compound  system  theory  result
transition state for the oxidative addition reaction Ir(CH2CHCH2)(CO)3 + CH3CH2I → Ir(CH2CHCH2)(C2H5)I(CO)3 in the gas phase  on the S = 0 spin surface  ωB97X-D3(BJ)  breaking C–I bond length 2.63 angstrom; C–I Mayer BO (bond being broken) 0.57; length of the developing iridium–carbon bond 2.78 angstrom; MBO of the forming Ir–C bond 0.29; length of the developing iridium–iodine bond 2.74 angstrom; MBO of the forming Ir–I bond 0.47
transition state for the oxidative addition reaction IrCl(CO)2 + CH3CH2I → Ir(C2H5)ClI(CO)2 in the gas phase  on the S = 0 spin surface  ωB97X-D3(BJ)  breaking C–I bond length 2.56 angstrom; C–I Mayer BO (bond being broken) 0.59; length of the developing iridium–carbon bond 2.53 angstrom; MBO of the forming Ir–C bond 0.39; length of the developing iridium–iodine bond 2.59 angstrom; MBO of the forming Ir–I bond 0.64
transition state of the gas-phase oxidative addition Rh(hfac)(CO) + CH3CH2I → Rh(C2H5)(hfac)I(CO)  singlet path; hfac: hexafluoroacetylacetonate  ωB97X-D3(BJ)  breaking C–I bond length 2.43 angstrom; C–I Mayer BO (bond being broken) 0.63; length of the developing rhodium–carbon bond 2.44 angstrom; MBO of the forming Rh–C bond 0.38; length of the developing rhodium–iodine bond 2.57 angstrom; MBO of the forming Rh–I bond 0.78